Formula & Symmetry & Case & Theory & Remark & Result \\
\hline
interstitial hydrogen near the interface of nitridated SiO$_{2}$ on 4H-polytype SiC(11-20) & - & 4.9 Å from interface 2 in a-SiO$_{2}$, bonded to 1 O for q = +1 and to 1 Si for q = -1 & DFT-HSE06 & one site in one model; its depth differs with its charge; this method missed its lab check & (+1/-1) charge transition level above the VBM of 4H-SiC 2.17 eV; thermodynamic charge-transition level ε(+1/-1) below the conduction-band minimum of 4H-SiC 0.96 eV; ε(+1/-1) − E$_{VBM}$, a-SiO$_{2}$ 4.74 eV; conduction band minimum of amorphous SiO$_{2}$ minus the (+1/-1) charge transition level 2.73 eV \\
baddeleyite-type hafnium dioxide & - & complex formed by a substitutional C impurity at the O site and Cu at an interstitial site, charge 0, spin 1/2, on the O site with 4 Hf at a mean 2.20 Å, about C1 symmetry, nucleus: Hf with 6 O at 2.04 to 2.31 Å and 1 C at 2.21 Å, 2.21 Å from the atom with the most spin & DD-PBE0 on HSE06 geometries & hardly checked against measurements for such a metal; the isotropic part lacks core polarization & ¹⁷⁷Hf isotropic hyperfine parameter a$_{iso}$ -8.65 MHz; axial part (A∥ − A$_{iso}$)/2 of the ¹⁷⁷Hf hyperfine tensor 1.36 MHz \\
amorphous indium gallium oxide with an atomic In:Ga ratio of 1:2 & - & In atom (with a share of the trapped electrons; neighbours O at 2.11, 2.23, 2.27 and 2.30 Å; nearest metal In at 2.82 Å; 4.13 Å from the defect) at interstitial H (charge -1; as a hydroxyl; nearest metals Ga at 2.5 Å, Ga at 2.6 Å, In at 2.7 Å, In at 3.2 Å and Ga at 3.2 Å) & DFT-r2SCAN & such values missed their lab check, which had only other elements; a learned potential made the glass; metals trap two of the electrons, and in HSE06 such forms are almost never as stable as charge +1 & ¹¹⁵In NMR quadrupolar coupling parameter C_Q -339 MHz; EFG asymmetry parameter η 0.54 \\
the aqueous equilibrium [WO(OH)3(H2O)2] + C2H2O4 ⇌ [WO(C2O4)(OH)(H2O)2] + 2 H2O & - & ligand, in any protonation state: oxalate & ωB97M-V/C-PCM//B3LYP-D4 with no outer waters & not checked against measurements, and ωB97M-V/SMD's mean absolute error on binding constants is 9.3 log units & log K at 25 °C 9.1 \\
amorphous gallium zinc oxide with an atomic Ga:Zn ratio of 2:1 & - & O atom (of a hydroxyl; neighbours Ga at 2.00 Å (which has 3 O), Zn at 2.07 Å (5 O), Zn at 2.23 Å (4 O); H at 0.986 Å; 0.99 Å from the defect) at interstitial H (charge -1; as a hydroxyl; nearest metals Zn at 2.4 Å, Ga at 2.4 Å, Ga at 2.4 Å, Zn at 2.5 Å and Ga at 2.6 Å) & DFT-r2SCAN & such values missed their lab check; a learned potential made the glass; metals trap two of the electrons; includes a lasting rearrangement of the glass & ¹⁷O quadrupolar coupling constant C_Q -4.81 MHz; EFG asymmetry parameter η 0.68 \\
CH$_{3}$CHOH on acac-precovered Ru(0001) (2.5 acac/nm²) & - & 1.59 nm² cell, acac: acetylacetonate & rev-vdW-DF2 & this method missed its lab check on clean surfaces; the clean surface's cell may differ in width & E$_{ads}$ − E$_{ads}$(clean surface), positive if weaker 0.25 eV \\
reaction Ni(CH2CHCH2)(Cp)* → Ni(CH2CHCH2)* + (Cp)* on Ni-terminated δ-Ni2Si(100) (axes b < a < c) precovered with 2.9 N(CH3)2 per nm² & - & 1.05 nm² surface supercell & optB88-vdW//rev-vdW-DF2 & the same calculation in rev-vdW-DF2 missed its lab check on clean surfaces' barriers; the barrier may be too high, as the path starts above the reactants' lowest state; the layer rearranges into a higher form than its reference, and a lower one may exist; it binds differently on the clean surface & ΔΔE_TS (covered − clean, each vs. gas phase) 2.60 eV \\
gas-phase abstraction SiH(N(CH3)2)3 + O → SiH(N(CH2)(CH3))(N(CH3)2)2 + OH & - & - & ωB97M-V//ωB97X-D3(BJ) & - & reaction enthalpy ΔH$_{r}$ (298 K) -51.2 kJ/mol; molar Gibbs energy change on reaction at 100 °C and a pressure of 1 bar -64.6 kJ/mol; molar Gibbs energy change on reaction at 200 °C and a pressure of 1 bar -68.6 kJ/mol; molar Gibbs energy change on reaction at 300 °C and a pressure of 1 bar -72.7 kJ/mol; molar Gibbs energy change on reaction at 400 °C and a pressure of 1 bar -76.9 kJ/mol \\
Nb & Im-3m & V on Nb's site at the 1/2⟨111⟩ edge dislocation, Burgers vector 1/2⟨111⟩, line along ⟨112⟩, glide plane (110), one defect per 8.0 Å of line & DFT-PBEsol & - & d$_{NN}$(V) in the bulk 2.79 Å; Löwdin charge of V in the bulk 0.37 e \\
a Ge dangling bond (backed by two Si and one Ge) with added F near the interface of SiO2 on relaxed Si0.5Ge0.5(001) & - & 0.5 Å into the Si0.5Ge0.5 from interface 2 & HISS & one site in one model; one charge is only metastable; a lower structure may be missing; the same calculation in HSE06 missed its lab check & (+2/0) charge transition level above the VBM of Si$_{0.5}$Ge$_{0.5}$ -1.32 eV \\
α-cristobalite SiO$_{2}$(101) with a single-silanol density of 4.9 nm⁻² & - & band of the symmetric Si-C stretch of CH3 bonded to Si (mixed with the symmetric Si-O stretch of O bonded to two Si; one mode per cell) at the reacting site before the step O-SiMe3* + AlMe2(OiPr) → O-AlMe(OiPr)* + SiMe4 (earlier: SiMe3(NMe2) binds at O-H and loses NMe2 as HNMe2), 1.6 nm² supercell & DFT-PBEsol & such values missed their lab check in r2SCAN+rVV10; less sure, as it couples to atoms that were held & vibrational frequency in the harmonic approximation 586 cm-1 \\
SiHI$_{2}$ on NiSi(111) with mixed Ni/Si termination and a Me-amd precoverage of 1.9 per nm² & - & 1.54 nm² cell, Me-amd: N,N'-dimethylacetamidinate & RPBE//rev-vdW-DF2 & the same calculation in rev-vdW-DF2 missed its lab check on clean surfaces; the layer rearranges into a higher form than its reference, and a lower one may exist; the search may have missed a lower arrangement of the layer & formation energy relative to HI(g), SiH$_{4}$(g) and H$_{2}$(g) -1.76 eV \\
β-Ga2O3 & C2/m & Li on Ga's site, charge +1, spin 3/2, on the Ga site with 4 O at a mean 1.84 Å, about Cs symmetry, nucleus: O with 1 Li at 1.93 Å and 2 Ga at 2.03 Å, with the most spin & PBEsol on HSE06 geometries & the ground state is unsure & isotropic ¹⁷O HFCC -8.61 MHz; axial component of the ¹⁷O hyperfine tensor, (A∥ − A$_{iso}$)/2 -33.5 MHz; eQV_zz/h at the ¹⁷O nucleus -9.76 MHz; N↑ − N↓ in the atom's Voronoi cell 0.730 electrons \\
AuAl2 & Fm-3m & Ag on Au's site & RPBE on r2SCAN geometries & not checked against measurements & Ag impurity formation energy, referenced to bulk Ag and bulk Au 1.33 eV \\
CO adsorbed on Al/Co-terminated CoAl(110) precovered with 13.2 Al per nm² & - & 0.91 nm² cell & RPBE//rev-vdW-DF2 & the same calculation in rev-vdW-DF2 missed its lab check on clean surfaces & adsorption energy E$_{ads}$ (negative = bound) -0.65 eV; E$_{ads}$ − E$_{ads}$(clean surface), positive if weaker 1.25 eV \\
C_O near the a-SiO$_{2}$/a-InGaZnO$_{4}$ interface & - & 2.2 angstroms inside the InGaZnO$_{4}$ (amorphous) from interface 2 & TASK & one site in one model; one charge is only metastable; the glass itself may hold the carrier; includes a wider rearrangement of the stack; an unsure charge correction; the same calculation in HSE06 missed its lab check & ε(+6/+4) − E$_{VBM}$, a-InGaZnO$_{4}$ 2.70 eV \\